Calculated properties

uncovered (110) face of molybdenum, surface Mo atom (bonded to 10 Mo, and to F and N of the adsorbate; 0.1 Å above the adsorbate-free surface's top heavy atom) beside reacted NF3 (split into N (on Mo) and 3 × F (on Mo)), coverage = 0.89/nm2
functional: r2SCAN ΔSCF on r2SCAN+rVV10 geometries
remark: its lab check passed, but had no case like this; other products may be lower
core-level Mo 3d5/2 binding energy (from the Fermi level, calibrated to one measured line): 228.00 eV
core-level Mo 3d5/2 binding-energy shift (relative to the substrate's own line): 0.10 eV
initial-state part of the Mo 3d5/2 shift (relative to the substrate's own line): 0.33 eV
final-state (screening) part of the Mo 3d5/2 shift (relative to the substrate's own line): -0.23 eV